DFT results

compound	symmetry	system	method	remark	IP [eV]
Cl₆CsLiSn(112̄0) surface	P312	d_slab = 13.0 Å	sX-LDA	-	7.32
Pt₃S₈Sn	-	neutral Sn-on-Pt antisite (site 1 of 2) in a sheet, 36 atoms/cell	vdW-DF-cx	-	6.31
InSb3S6	Cmc21	sheet, 2 layers	r2SCAN+D3(BJ)	-	6.05
H₆RuSr₂(110) surface	Fm3̄m	d_slab = 5.3 Å	LDA	-	3.80
InGa2Al2P5	Cm	(010) surface, 7.8 Å film	HSE06	-	6.00
Cd₃MgS₆Zn₂	-	film with its surfaces parallel to the (101̄0) planes, ~12 Å slab cut parallel to {11-20} of the hexagonal parent structure, with O occupying the outermost S sites	HSE06	-	6.60
CdSTe₂Zn₂(112̄0) surface	P3m1	d_slab = 6.4 Å	PBEsol+D3(BJ)	-	5.51
In₂Sb₄Te₉	Cm	two-dimensional crystal, 1-layer slab	sX-LDA	doubtful	5.54
CdI2-type SiS2	P-3m1	sheet, 1 layer	r2SCAN+rVV10	-	6.77
delafossite ScAgO2	R-3m	(11-20) surface, 9.6 Å film	r2SCAN	-	4.95
SiO₂ (silica)	-	film with its surfaces parallel to the (101̄1) planes, thickness ~14 Å, S replacing the outermost O atoms	HSE06	-	7.25
ZnWO₄ (zinc tungstate)	P2₁/c	(001)-oriented surface, d_slab = 10.3 Å	HISS	-	9.04
AlAs₄Ga₄Sb(112̄0) surface	R3m	d_slab = 8.1 Å	HSE06	-	5.33
AsAuTe	Pca2₁	two-dimensional crystal, 1-layer slab	r2SCAN+D3(BJ)	-	4.87
ScSbSe3	P21/m	sheet, 1 layer	vdW-DF-cx	-	5.46
AlInSe₂(100) surface	P1̄	d_slab = 14.8 Å	r2SCAN	-	5.00